Calculated properties

At the PBEsol level, Fr2LiTl3Cl6 in Amm2 shows a lowest Γ-point phonon frequency excluding acoustic modes (imaginary reported as negative) of -193.3 cm^-1, an ε_∞ (isotropic average) of 3.316 and a zero-frequency electronic refractive index (directional average) of 1.821.